DFT results

At the r²SCAN+rVV10 level, monoclinic LiAuI4 (P21/c, No. 14) shows a nearest neighbours (Au–I) of 2.65 Å and a nearest neighbours (Li–I) of 2.95 Å.

According to r²SCAN, Rh2CuAl3 (P4/mmm) has a nearest neighbours (Cu–Al) of 2.57 Å and a nearest neighbours (Rh–Al) of 2.57 Å.

At the r²SCAN level, monoclinic La3Au4Al7 (C2/m, No. 12) shows a nearest neighbours (Au–Al) of 2.57 Å, a nearest neighbours (La–Al) of 3.18 Å and a nearest neighbours (La–Au) of 3.19 Å.

According to r²SCAN, tetragonal La2CoRu3Ga4 (P-4m2, No. 115) has a nearest neighbours (Co–Ga) of 2.44 Å, a nearest neighbours (Ru–Ga) of 2.44 Å and a nearest neighbours (La–Ru) of 3.20 Å.